Calculated properties

K3PaSe8 (I-42m) by r2SCAN+rVV10 -> in-plane (ab) hole effective mass 1.4 m_0, effective mass of holes in the c direction 0.86 m_0